{"compound": "Zn3Se2S", "space_group": "Cc", "method": "r2SCAN shifted to the HSE06 gap", "computed blueshift of the absorption onset from the bandgap [eV]": 0.04, "direct-transition absorption onset at α = 10 × 10⁴ cm⁻¹ [eV]": 3.93, "direct-transition absorption coefficient α(589 nm) [per μm]": 0.00, "maximum theoretical PV efficiency for a 0.5-micrometer-thick absorber (direct absorption only) [%]": 8.2}
{"compound": "Ag4Ca", "space_group": "I4/m", "method": "r2SCAN meta-GGA", "bulk modulus [GPa]": 64}